DFT results

Calculations on AlAsO$_{4}$ (space group P1, #1) with LDA (remark: doubtful: it includes the strain energy of another functional's geometry) yield a relative energy vs. C2221 ordering of 154.5 meV per atom.